Formula; Case; Method; Remark; ΔIP vs. bare film (bulk VBM reference, mean of both surfaces) [eV]
free-standing (112) slab of tetragonal (P42/nmc) ZrO2 with 8 cation layers; indexed on a 3.6 × 3.6 × 5.2 Å cell, with 3 × (O replaced by NH) on each face per 37 Å² cell; r2SCAN+rVV10; "not checked against measurements; the bare film is only metastable; sensitive to the arrangement of H"; -1.52